Calculated properties

formula & symmetry & system & theory & median heat-carrier MFP [nm] & median velocity of the phonons responsible for heat conduction [km/s] & median relaxation time of heat-carrying phonons [ps] \\
\hline
LiZnN & F-43m, No. 216 & temperature: 300 K & DFT (r2SCAN) & 29 & 3.5 & 8.8 \\
PbSb$_2$O$_6$ & P-31m, No. 162 & temperature: 300 K & DFT (r2SCAN) & 11 & 2.2 & 4.8 \\